DFT results

1. PtSe [R3m]: MS-B86bl average DOS within approximately ±0.2 eV of the Fermi level 0.468 states/eV per atom
2. ScLaPt2Al2 [P-3m1], under an applied pressure of 4 GPa: r²SCAN+SOC average DOS within approximately ±0.2 eV of the Fermi level 0.604 states/eV per atom